First-principles data

crystal	space group	theory	result
Cr$_3$NiY$_4$O$_{12}$	P$\bar{1}$	r2SCAN+U	mean Bader charge on yttrium atoms 2.24 e; mean Bader charge on nickel atoms 1.32 e; mean Bader charge on chromium atoms 1.91 e; mean Bader charge on oxygen atoms -1.34 e
C$_7$H$_{13}$Cl$_3$HgN$_2$	Cc	r2SCAN+rVV10	mean Bader charge on nitrogen atoms -1.34 e; mean Bader charge on hydrogen atoms 0.08 e; mean Bader charge on mercury atoms 0.88 e; mean Bader charge on carbon atoms 0.36 e; mean Bader charge on chlorine atoms -0.57 e
Hf2Be17	P63/mmc	DFT (r2SCAN)	mean Bader charge on hafnium atoms 1.37 e
W$_2$Ba$_3$O$_9$	R$\bar{3}$m	DFT (r2SCAN)	mean Bader charge on barium atoms 1.63 e; mean Bader charge on tungsten atoms 3.06 e; mean Bader charge on oxygen atoms -1.22 e
Ir$_4$RuTi$_5$	P4/mmm	DFT (r2SCAN)	mean Bader charge on titanium atoms 1.53 e; mean Bader charge on ruthenium atoms -1.32 e; mean Bader charge on iridium atoms -1.58 e
InTi$_2$C MAX phase	-	DFT (r2SCAN)	mean Bader charge on titanium atoms 1.48 e; mean Bader charge on indium atoms -0.83 e; mean Bader charge on carbon atoms -2.13 e
TiCoNi	P-3m1	DFT (r2SCAN)	mean Bader charge on titanium atoms 1.38 e; mean Bader charge on cobalt atoms -0.76 e; mean Bader charge on nickel atoms -0.62 e
Rh$_3$CsS$_5$	C2/m	DFT (r2SCAN)	mean Bader charge on cesium atoms 0.80 e; mean Bader charge on rhodium atoms 0.61 e; mean Bader charge on sulfur atoms -0.53 e
Ru$_5$VZr$_4$	P4/mmm	DFT (r2SCAN)	mean Bader charge on zirconium atoms 1.55 e; mean Bader charge on vanadium atoms 1.06 e; mean Bader charge on ruthenium atoms -1.45 e
EuFrSiS$_4$	P2$_1$2$_1$2$_1$	r2SCAN+rVV10	mean Bader charge on francium atoms 0.85 e; mean Bader charge on europium atoms 1.80 e; mean Bader charge on silicon atoms 2.70 e; mean Bader charge on sulfur atoms -1.34 e
C$_{20}$H$_{28}$N$_2$O$_{10}$	P$\bar{1}$	r2SCAN+rVV10	mean Bader charge on carbon atoms 0.36 e; mean Bader charge on hydrogen atoms 0.28 e; mean Bader charge on oxygen atoms -1.25 e; mean Bader charge on nitrogen atoms -1.33 e
SrYb(CN2)Cl2	Cm	DFT (r2SCAN)	mean Bader charge on strontium atoms 1.62 e; mean Bader charge on ytterbium atoms 1.64 e; mean Bader charge on carbon atoms 1.72 e; mean Bader charge on nitrogen atoms -1.66 e; mean Bader charge on chlorine atoms -0.83 e
Al$_7$Ag$_5$	Pm	DFT (r2SCAN)	mean Bader charge on silver atoms -0.74 e; mean Bader charge on aluminum atoms 0.53 e
Ag$_2$BrClF	C2/m	r2SCAN+rVV10	mean Bader charge on silver atoms 0.79 e; mean Bader charge on bromine atoms -0.39 e; mean Bader charge on chlorine atoms -0.48 e; mean Bader charge on fluorine atoms -0.72 e
Mg$_3$Rb$_2$GeP$_4$	C222	r2SCAN+rVV10	mean Bader charge on rubidium atoms 0.80 e; mean Bader charge on magnesium atoms 1.61 e; mean Bader charge on germanium atoms 0.57 e; mean Bader charge on phosphorus atoms -1.75 e
NH$_4$Be$_2$BO$_3$F$_2$	R3	r2SCAN+rVV10	mean Bader charge on nitrogen atoms -1.15 e; mean Bader charge on hydrogen atoms 0.50 e; mean Bader charge on beryllium atoms 1.77 e; mean Bader charge on boron atoms 2.43 e; mean Bader charge on oxygen atoms -1.69 e; mean Bader charge on fluorine atoms -0.88 e
La3Cu3As4	I-43d	DFT (r2SCAN)	mean Bader charge on lanthanum atoms 1.59 e; mean Bader charge on copper atoms -0.13 e; mean Bader charge on arsenic atoms -1.09 e
Nb$_4$Ta$_2$Si$_5$	Ibam	DFT (r2SCAN)	mean Bader charge on tantalum atoms 0.76 e; mean Bader charge on niobium atoms 0.89 e; mean Bader charge on silicon atoms -1.02 e
SnZnLa$_2$	Fm$\bar{3}$m	DFT (r2SCAN)	mean Bader charge on lanthanum atoms 1.21 e; mean Bader charge on zinc atoms -0.83 e; mean Bader charge on tin atoms -1.59 e
Bi$_3$Pd$_4$MgSr$_2$	P$\bar{4}$m2	r2SCAN+rVV10	mean Bader charge on strontium atoms 1.41 e; mean Bader charge on magnesium atoms 1.47 e; mean Bader charge on palladium atoms -0.93 e; mean Bader charge on bismuth atoms -0.19 e
ZnPd$_3$La$_2$P$_4$	P$\bar{4}$m2	DFT (r2SCAN)	mean Bader charge on lanthanum atoms 1.64 e; mean Bader charge on palladium atoms -0.37 e; mean Bader charge on zinc atoms 0.47 e; mean Bader charge on phosphorus atoms -0.66 e
CeFeSi-type TiGdGe	-	DFT (r2SCAN)	mean Bader charge on gadolinium atoms 1.28 e; mean Bader charge on titanium atoms 0.86 e; mean Bader charge on germanium atoms -2.14 e
Ga$_9$MgSc$_2$	P4/mmm	DFT (r2SCAN)	mean Bader charge on scandium atoms 1.42 e; mean Bader charge on magnesium atoms 1.60 e; mean Bader charge on gallium atoms -0.49 e
C$_8$H$_9$IO$_2$	Cmc2$_1$	r2SCAN+rVV10	mean Bader charge on carbon atoms 0.20 e; mean Bader charge on hydrogen atoms 0.06 e; mean Bader charge on oxygen atoms -1.17 e; mean Bader charge on iodine atoms 0.17 e
GdHBrCl	P$\bar{3}$m1	r2SCAN+rVV10	mean Bader charge on gadolinium atoms 1.95 e; mean Bader charge on hydrogen atoms -0.60 e; mean Bader charge on bromine atoms -0.64 e; mean Bader charge on chlorine atoms -0.70 e
InNbTa$_2$	P4/mmm	DFT (r2SCAN)	mean Bader charge on tantalum atoms 0.23 e; mean Bader charge on niobium atoms 0.25 e; mean Bader charge on indium atoms -0.70 e
TiNbPd4	Pmmm	DFT (r2SCAN)	mean Bader charge on titanium atoms 1.47 e; mean Bader charge on niobium atoms 1.29 e; mean Bader charge on palladium atoms -0.69 e
arsenolite (As$_4$O$_6$)	-	r2SCAN+rVV10	mean Bader charge on arsenic atoms 1.86 e; mean Bader charge on oxygen atoms -1.24 e
C15H11NO4	P-1	r2SCAN+rVV10	mean Bader charge on carbon atoms 0.31 e; mean Bader charge on hydrogen atoms 0.14 e; mean Bader charge on oxygen atoms -1.22 e; mean Bader charge on nitrogen atoms -1.29 e
Na2ZnSn2S6	Fdd2	r2SCAN+rVV10	mean Bader charge on sodium atoms 0.87 e; mean Bader charge on zinc atoms 0.95 e; mean Bader charge on tin atoms 1.58 e; mean Bader charge on sulfur atoms -0.98 e
Cd$_2$Na$_2$Se$_2$S	C2/m	r2SCAN+rVV10	mean Bader charge on sodium atoms 0.86 e; mean Bader charge on cadmium atoms 0.80 e; mean Bader charge on selenium atoms -1.03 e; mean Bader charge on sulfur atoms -1.26 e
LaHf2Co9	R-3m	DFT (r2SCAN)	mean Bader charge on lanthanum atoms 1.30 e; mean Bader charge on hafnium atoms 1.47 e; mean Bader charge on cobalt atoms -0.47 e